Computed values

Task: estimate the HSE06 ΔSCF on r2SCAN+rVV10 geometries result for an F atom (in F4W; bonded to W; one of 2 alike) of the adsorbed product of the step O-H* + O-WF5* → (O)2WF4* + HF (earlier: WF6 binds at O-H and loses F as HF) on silanol-terminated SiO2 (α-cristobalite, (101) face) with 4.9 single ≡Si–OH sites per nm² (coverage 0.61 × 10¹⁴ cm⁻²) (remark: its lab check passed, but had no case like this; the product may have lower forms; less sure, as electrons probably drifted into a level that the hole pulls down).
Answer: F 1s binding energy (referenced to the vacuum level of the adsorbate-free surface, calibrated to one measured line) 691.50 eV

Task: estimate the DD-r2SCAN result for nitrogen at the oxygen position in cubic Y2O3 in Ia-3 (N↑ − N↓ equivalent to 2 μB at q = +3 and 1 μB at q = +2) (remark: it has rearranged away from the named sites; one charge is never the lowest (negative U); such barriers missed their lab check, and real ones can be far lower).
Answer: Marcus electron-capture barrier, q = +3 2.25 eV

Task: estimate the GGA-PBEsol result for random substitution of silicon by chlorine in TiSi2 in Fddd (6.2 defects per 100 lattice sites, i.e. 9% of the Si sublattice).
Answer: root-mean-square displacement of atoms from their ideal lattice positions 0.12 Å and maximum principal strain of any cell against the equal-volume ideal crystal, uncertainty up to 2 percentage points 0.7 %

Q: What does r2SCAN-D4/SMD//B3LYP-D4 give for the reaction of Si(OH)3-OH with H3PO4 in water that breaks the Si-O bond (1 M etchant, no further explicit water, associative path) (remark: this method missed its lab check; the change with temperature is unreliable)?
A: The per-bond log10 TST rate (rate in s⁻¹) for 1 M etchant at T = 80 °C is 3.7 and the per-bond log10 TST rate (rate in s⁻¹) for 1 M etchant at T = 160 °C is 3.7.